Computed values

Q: What does DD-RSH-CAM give for Y on Ge's site in Ge4Se3S [P-1] (an ordered alloy, on the 2i site with 1 S + 2 Se neighbours at a mean 2.53 Å)?
A: The Y–S nearest-neighbour bond length for charge +1 is 2.74 Å and the Y displacement from the ideal lattice site, charge state +1 is 0.46 Å.